| crystal | space group | case | method | remark | result | measured |
|---|---|---|---|---|---|---|
| palladium silicide(101̄1) | #189 | outer planes as cut: Pd/Pd/Pd/Pd at depths of 0.0/0.5/0.8/1.1 Å | RPBE//rev-vdW-DF2 | not checked against measurements | work function φ 4.28 eV | Pd2Si (P-62m): work function = 5.1 eV (approximate mid-value of reported values) |
| pristine (1̄11) facet of m-HfO₂ | - | Cl atom (bonded to Hf of the surface) of the adsorbed product of the step HfCl4 → HfCl3* + Cl*, adsorbed at an areal density of 0.76/nm² | r²SCAN+rVV10 | the product may have lower forms | Cl–Hf bond length to the surface 2.42 Å; height z (z = 0 at the top heavy atom of the adsorbate-free surface) 1.6 Å | - |